Calculated properties

PBE predicts that the (100) surface of YNbO4 in P21 (5.1 Å film) has an ionization potential of 6.91 eV.
PBEsol predicts that the (11-20) Sn₂SSe surface in R-3m (8.3 Å thick film) has an ionization potential of 4.55 eV.
As measured, ZnO (P63mc) has an ionisation energy of 7.3 eV (n-type, depends on adsorbed gases). PBEsol gives the (110) ZnO surface in F-43m (6.4 Å thick film) an ionization potential of 6.02 eV.
r2SCAN predicts that an atomically thin sheet of BP has an ionization potential of 5.25 eV.
PBEsol predicts that the (0001) surface of β-Si3N4 in P63/m (7.3 Å film) has an ionization potential of 5.79 eV.
PBE gives the (11-20) In₃Al₂P₃As₂ surface in R3m (6.2 Å thick film) an ionization potential of 5.29 eV.
HSE06@PBE predicts that a sheet of PbSe in Cmcm (3 layers) has an ionization potential of 4.72 eV.
HSE06 predicts that the (11-20) PbSnSTe surface in R3m (4.3 Å thick film) has an ionization potential of 5.01 eV.
PBE predicts that the (010) Al₃BP₄ surface in Cm (3.7 Å thick film) has an ionization potential of 5.75 eV.
PBEsol predicts that a (11-20) film of MgZnSe2 (about 8 Å thick ({110} on the underlying cubic axes), with Te for the outermost Se) has an ionization potential of 5.80 eV.
In the lab, CdF2 (Fm-3m) shows an ionisation energy of 11.7 eV (photoemission threshold, Ar-sputtered and annealed surface, UPS). HSE06@PBE predicts that the (111) fluorite CdF₂ surface in Fm-3m (12.5 Å thick film) has an ionization potential of 9.90 eV.
LAK gives the (001) ScLuO₃ surface in C2/m (5.9 Å thick film) an ionization potential of 6.38 eV.
r2SCAN+D3(BJ) predicts that an atomically thin sheet of Hf₂SnS₆ in C2/m (1-layer slab) has an ionization potential of 6.90 eV.
LAK predicts that the (110) NbNO surface in I4₁md (9.7 Å thick film) has an ionization potential of 6.56 eV.
HSE06@PBE predicts that an atomically thin sheet of Mo₂S₃Se in P2₁/m (1-layer slab) (remark: doubtful) has an ionization potential of 5.66 eV.
PBEsol predicts that the (010) In₃P₂Sb surface in Imm2 (12.9 Å thick film) has an ionization potential of 4.62 eV.